Sc3InYN5 (R3m, #160) by r2SCAN meta-GGA => theoretical band gap 0.88 eV
HfSn2Se6 (C2/m, #12) by HSE12 => theoretical band gap 1.01 eV
Rb2PdS2 (Immm, #71), +1% strain along [100], no Poisson relaxation by r2SCAN meta-GGA => theoretical band gap 1.30 eV
Sc6CuAuIn4 (I4/mmm, #139) by HSE06 hybrid DFT => theoretical band gap 0.00 eV